First-principles data

According to DFT-PBEsol, a neutral As vacancy (next to 4 Ga) in Ga3BNAs3 [P1] (32-atom cell, from the pure elements) has a defect formation energy of 0.7 eV. At the DFT-HSE06 level, the (10-11) surface of TaNiSi [R-3m] (9.9 Å film) shows a computed band gap of 0.0 eV.